Computed values

| Crystal | Case | Method | Remark | Reaction energy per molecule (from the uncoated surface and the gas, negative if favourable) [eV] |
|---|---|---|---|---|
| pristine (111) facet of Ir | ordered monolayer of the alkyne C20H38 (R-C≡CH → RCC* + ½ H2, R = octadecyl), coverage 4.49 molecules nm⁻², 2 per surface cell | r²SCAN+rVV10 on rev-vdW-DF2 geometries | not checked against measurements; a thicker slab probably binds a little more strongly | -3.34 |